Calculated properties

- junction between InGaAs (In content 31.25%) and InGaAs (In content 12.5%), (001) orientation, at the in-plane lattice constant of In0.125Al0.875As: HSE06+SOC electron barrier from the first layer into the second 0.127 eV, hole barrier from the first layer into the second 0.0565 eV, calculated first layer's gap 0.839 eV, calculated second layer's gap 1.02 eV
- In0.125Al0.5Ga0.375Sb/InAs on InAs(001): HSE06+SOC electron barrier from the first layer into the second -1.32 eV, hole barrier from the first layer into the second 0.492 eV, calculated first layer's gap 1.13 eV, calculated second layer's gap 0.300 eV
- junction between BaZrO3 and Ba0.5Ca0.5Zr0.25Hf0.75O3, (001) orientation, at the in-plane lattice constant of SrZr0.75Sn0.25O3: a dielectric-dependent hybrid+SOC (remark: this method failed a lab check: barrier for electrons) electron barrier from the first layer into the second 0.538 eV
- junction between In0.1875Al0.125Ga0.6875As0.875Sb0.125 and In0.4375Al0.125Ga0.4375As, (001) orientation, at the in-plane lattice constant of GaAs: HSE06+SOC electron barrier from the first layer into the second -0.143 eV, hole barrier from the first layer into the second 0.145 eV, calculated first layer's gap 1.00 eV, calculated second layer's gap 1.00 eV
- junction between Ba0.5Ca0.5Hf0.25Sn0.75O3 and KTa0.5Nb0.5O3, (001) orientation, at the in-plane lattice constant of Ba0.5Pb0.5TiO3: a dielectric-dependent hybrid+SOC (remark: this method failed a lab check: barrier for electrons) electron barrier from the first layer into the second -1.54 eV
- Si0.03125Ge0.96875/Si on Si0.25Ge0.75(001): HSE06+SOC electron barrier from the first layer into the second -0.734 eV, hole barrier from the first layer into the second 0.622 eV, calculated first layer's gap 0.739 eV, calculated second layer's gap 0.627 eV
- junction between Ge and SiGe (Ge content 15.625%), (001) orientation, at the in-plane lattice constant of Si0.03Ge0.97: HSE06+SOC electron barrier from the first layer into the second -0.640 eV, hole barrier from the first layer into the second 0.454 eV, calculated first layer's gap 0.715 eV, calculated second layer's gap 0.529 eV
- junction between In0.25Al0.1875Ga0.5625As and Al0.625Ga0.375As0.875Sb0.125, (001) orientation, at the in-plane lattice constant of GaAs: HSE06+SOC electron barrier from the first layer into the second 0.301 eV, hole barrier from the first layer into the second 0.0473 eV, calculated first layer's gap 1.26 eV, calculated second layer's gap 1.61 eV
- junction between MgSSe (Se content 87.5%) and InP, (110) orientation, at the in-plane lattice constant of InP: HSE06+SOC (remark: this method failed a lab check: barrier for electrons) electron barrier from the first layer into the second -0.747 eV
- In0.5Al0.1875Ga0.3125P/Al0.8125Ga0.1875P0.75Sb0.25 on GaAs(001): HSE06+SOC electron barrier from the first layer into the second -0.297 eV, hole barrier from the first layer into the second -0.336 eV, calculated first layer's gap 2.16 eV, calculated second layer's gap 1.53 eV
- junction between MgZnO (Mg content 12.5%) and CdZnO (Cd content 18.75%), (0001) orientation, at the in-plane lattice constant of ZnO: HSE06+SOC electron barrier from the first layer into the second -0.627 eV, calculated first layer's gap 2.74 eV, calculated second layer's gap 1.91 eV
- junction between Si and Ge, (110) orientation, at the in-plane lattice constant of Si0.21875Ge0.78125: HSE06+SOC electron barrier from the first layer into the second 0.428 eV, hole barrier from the first layer into the second -0.677 eV, calculated first layer's gap 0.902 eV, calculated second layer's gap 0.654 eV; vs experiment: the interface of Ge with Si: conduction band offset = 0.16 eV (Si's edge is the higher, average over several interfaces, amorphous or crystalline overlayers, photoemission); the interface of Si with Ge: valence band offset = 0.81 eV (Ge's edge is the higher, (001) face, pseudomorphic, Ge strained to cubic Si, in situ XPS)
- junction between SiGe (Ge content 71.875%) and SiGe (Ge content 46.875%), (110) orientation, at the in-plane lattice constant of Si: HSE06+SOC electron barrier from the first layer into the second -0.0165 eV, hole barrier from the first layer into the second 0.268 eV, calculated first layer's gap 0.469 eV, calculated second layer's gap 0.720 eV
- junction between AgNbO3 and NaNbO3, (001) orientation, at the in-plane lattice constant of CaHfO3: a dielectric-dependent hybrid+SOC (remark: this method failed a lab check: barrier for electrons) electron barrier from the first layer into the second 0.249 eV
- junction between ZnS and ZnCdS (Zn content 37.5%), (001) orientation, at the in-plane lattice constant of ZnS0.5Se0.5: HSE06+SOC electron barrier from the first layer into the second -0.816 eV, hole barrier from the first layer into the second 0.0271 eV, calculated first layer's gap 3.18 eV, calculated second layer's gap 2.39 eV
- junction between Ba0.5Sr0.5Zr0.5Sn0.5O3 and LaScO3, (001) orientation, at the in-plane lattice constant of Ba0.5Sr0.5Zr0.5Sn0.5O3: a dielectric-dependent hybrid+SOC (remark: this method failed a lab check: barrier for electrons) electron barrier from the first layer into the second 0.0675 eV
- junction between GaSb and In0.4375Ga0.5625As0.5625Sb0.4375, (001) orientation, at the in-plane lattice constant of GaSb: HSE06+SOC electron barrier from the first layer into the second -0.563 eV, hole barrier from the first layer into the second 0.221 eV, calculated first layer's gap 0.589 eV, calculated second layer's gap 0.247 eV
- InAs0.625P0.375/InP on InP(110): HSE06+SOC electron barrier from the first layer into the second 0.233 eV, hole barrier from the first layer into the second 0.425 eV, calculated first layer's gap 0.726 eV, calculated second layer's gap 1.38 eV
- junction between SiGe (Ge content 12.5%) and Si0.25Ge0.6875Sn0.0625, (110) orientation, at the in-plane lattice constant of Ge: HSE06+SOC electron barrier from the first layer into the second 0.403 eV, hole barrier from the first layer into the second -0.393 eV, calculated first layer's gap 0.824 eV, calculated second layer's gap 0.834 eV
- junction between SrSnO3 and PbZr0.75Sn0.25O3, (001) orientation, at the in-plane lattice constant of PrScO3: a dielectric-dependent hybrid+SOC (remark: this method failed a lab check: barrier for electrons) electron barrier from the first layer into the second 0.0189 eV
- InP/InAs on InAs(110): HSE06+SOC electron barrier from the first layer into the second -0.267 eV, hole barrier from the first layer into the second -0.277 eV, calculated first layer's gap 0.844 eV, calculated second layer's gap 0.300 eV; vs experiment: the interface of InP with InAs: conduction band offset = 0.5 eV (InP's edge is the higher)
- junction between In0.75Ga0.25As0.5P0.5 and In0.75Al0.25As0.375P0.625, (001) orientation, at the in-plane lattice constant of InP: HSE06+SOC electron barrier from the first layer into the second 0.334 eV, hole barrier from the first layer into the second 0.149 eV, calculated first layer's gap 0.960 eV, calculated second layer's gap 1.44 eV
- junction between ZnSTe (Te content 31.25%) and ZnSe, (110) orientation, at the in-plane lattice constant of ZnSe: HSE06+SOC electron barrier from the first layer into the second -0.0233 eV, hole barrier from the first layer into the second 0.386 eV, calculated first layer's gap 1.96 eV, calculated second layer's gap 2.32 eV
- In0.25Al0.75As/In0.5625Ga0.4375As on InP(001): HSE06+SOC electron barrier from the first layer into the second -0.816 eV, hole barrier from the first layer into the second -0.336 eV, calculated first layer's gap 1.75 eV, calculated second layer's gap 0.601 eV
- junction between InAlAs (In content 50%) and InGaP (In content 75%), (001) orientation, at the in-plane lattice constant of In0.5Al0.5As: HSE06+SOC electron barrier from the first layer into the second -0.179 eV, hole barrier from the first layer into the second 0.0925 eV, calculated first layer's gap 1.44 eV, calculated second layer's gap 1.36 eV
- junction between Al0.625Ga0.375As0.8125P0.1875 and Al0.25Ga0.75As0.375P0.625, (001) orientation, at the in-plane lattice constant of GaAs: HSE06+SOC electron barrier from the first layer into the second -0.0394 eV, hole barrier from the first layer into the second -0.107 eV, calculated first layer's gap 1.92 eV, calculated second layer's gap 1.78 eV
- junction between InGaAs (In content 56.25%) and InGaAs (In content 62.5%), (001) orientation, at the in-plane lattice constant of In0.625Al0.375As: HSE06+SOC electron barrier from the first layer into the second -0.0405 eV, hole barrier from the first layer into the second 0.0142 eV, calculated first layer's gap 0.540 eV, calculated second layer's gap 0.514 eV
- junction between InAs and In0.75Al0.25As0.4375P0.5625, (001) orientation, at the in-plane lattice constant of In0.75Al0.25As: HSE06+SOC electron barrier from the first layer into the second 0.585 eV, hole barrier from the first layer into the second 0.344 eV, calculated first layer's gap 0.316 eV, calculated second layer's gap 1.24 eV
- junction between In0.125Al0.6875Ga0.1875As0.875P0.125 and GaAs, (001) orientation, at the in-plane lattice constant of GaAs: HSE06+SOC electron barrier from the first layer into the second -0.211 eV, hole barrier from the first layer into the second -0.408 eV, calculated first layer's gap 1.92 eV, calculated second layer's gap 1.30 eV
- In0.5Ga0.5As0.3125Sb0.6875/Al0.8125Ga0.1875Sb on GaSb(001): HSE06+SOC electron barrier from the first layer into the second 0.834 eV, hole barrier from the first layer into the second 0.302 eV, calculated first layer's gap 0.235 eV, calculated second layer's gap 1.37 eV
- junction between InAlN (In content 12.5%) and AlGaN (Al content 37.5%), (0001) orientation, at the in-plane lattice constant of In0.1875Al0.8125N: HSE06+SOC electron barrier from the first layer into the second -0.218 eV, calculated first layer's gap 4.33 eV, calculated second layer's gap 3.87 eV
- GaAs/Al0.875Ga0.125As0.5625P0.4375 on GaAs(001): HSE06+SOC electron barrier from the first layer into the second -0.0527 eV, hole barrier from the first layer into the second 0.650 eV, calculated first layer's gap 1.30 eV, calculated second layer's gap 1.90 eV